- Sr3Rh4Si4 (space group I-43m, #217): r2SCAN density 6.04 g/cm³, energy above competing phases 42 meV/atom, cohesive energy 5.02 eV/atom, states at Fermi level 0.39 per eV per atom
- CuPt-ordered GaAlAs2: r2SCAN density 4.48 g/cm³, energy above competing phases 3 meV/atom, cohesive energy 3.58 eV/atom
- In2AsSe (space group P4/mmm, #123): r2SCAN density 6.71 g/cm³, energy above competing phases 122 meV/atom, cohesive energy 2.96 eV/atom, states at Fermi level 0.22 per eV per atom
- K3GaS3 (space group P21/c): r2SCAN density 2.33 g/cm³, energy above competing phases -27 meV/atom, cohesive energy 3.37 eV/atom
- AgCu3V4O12 (space group Im-3, #204): r2SCAN+U density 6.00 g/cm³, energy above competing phases 62 meV/atom, states at Fermi level 0.07 per eV per atom
- ScNb3C4 (space group Cmmm, #65): r2SCAN density 6.74 g/cm³, energy above competing phases -5 meV/atom, cohesive energy 7.45 eV/atom, states at Fermi level 0.29 per eV per atom
- MnPt12In3 (space group Im-3m, #229): r2SCAN density 17.89 g/cm³, energy above competing phases 11 meV/atom, cohesive energy 5.36 eV/atom, states at Fermi level 0.84 per eV per atom
- Cu2CdSiS4 (space group I-42m, #121): r2SCAN density 4.31 g/cm³, energy above competing phases -16 meV/atom, cohesive energy 3.81 eV/atom [lab value: Cu2CdSiS4 (orthorhombic, Pmn21): density 4.27 g/cm³ (X-ray density)]
- SmTaN2 (space group Pnma, #62): r2SCAN density 11.41 g/cm³, energy above competing phases -8 meV/atom, states at Fermi level 0.20 per eV per atom
- V5Ge3 (space group I4/mcm, #140): r2SCAN density 7.08 g/cm³, energy above competing phases -34 meV/atom, cohesive energy 4.80 eV/atom, states at Fermi level 0.34 per eV per atom
- skutterudite Co2Ge3S3 (space group R-3): r2SCAN density 5.60 g/cm³, energy above competing phases -72 meV/atom, cohesive energy 4.16 eV/atom [lab value: CoGe1.5S1.5 (alloy, skutterudite-type, ordered anions, R3): density 5.57 g/cm³ (298 K, X-ray density)]
- Ga2Se5 (space group I4/m): r2SCAN density 5.00 g/cm³, energy above competing phases 46 meV/atom, cohesive energy 3.07 eV/atom